Calculated properties

- Si(100)-(2×1):I with one I on each dimer atom, etch step (*Si)2(*SiI)SiI + I(g) → Si-I-Si, with the radical bridging the two atoms whose bond has parted (I• breaking the Si-Si back bond), periodic surface cell, 1.18 nm² in area: rev-vdW-DF2//r2SCAN+rVV10 (remark: r2SCAN+rVV10 missed its lab check on barriers; a higher saddle may lie on the way; a lower path may exist; includes the strain of a crowded layer; its electronic state is in doubt; semilocal DFT tends to lower or remove radicals' barriers; the saddle may be that of another motion; without the halogen atom's spin-orbit coupling) transition-state energy (relative to the separated reactants) 0.71 eV